According to r2SCAN meta-GGA, In3GaN4 (space group #115) has a lattice constant a of 3.434 Å and a lattice parameter c of 9.805 Å.